r2SCAN+rVV10 gives the reaction O-[C3H9Si]* + Hf(NO3)4 → O-Hf(NO3)3* + [C3H9Si]NO3 at a full inhibitor layer of (dimethylamino)trimethylsilane (bound by SiMe3(NMe2) + H* → SiC3H9* + C2H7N; 2.8 per nm²), less one molecule per cell, on amorphous SiO2 with 4.1 OH per nm² (1.45 nm² cell) (remark: one patch of a glass that a learned potential made; the slab has a lower form) a net Bader charge of the reacting Si atom at the TS of 2.83 e and a net Bader charge of the reacting Hf atom at the TS of 2.71 e.
r2SCAN+rVV10 predicts that the reaction C3H9Si* + H2O → C3H10OSi + H* at a full inhibitor layer of (dimethylamino)trimethylsilane (bound by SiMe3(NMe2) + H* → SiC3H9* + C2H7N; 2.0 per nm²) on β-Si3N4(0001) with 6.0 OH and 6.0 NH per nm² (1.50 nm² cell) (remark: the slab has a lower form) has a net Bader charge of the reacting Si atom at the TS of 3.03 e and a net Bader charge of the reacting H atom at the TS of 0.66 e.